DFT (r2SCAN) gives RbLiCdO2 (space group C2/m) a ρ of 4.846 g/cm³, a mean distance to the closest neighbouring atom of 2.208 Å, a length of lattice vector a of 11.49 Å, a cell length b of 3.614 Å, a lattice parameter c of 7.963 Å and an interaxial angle β in the conventional cell of 100.9 degrees.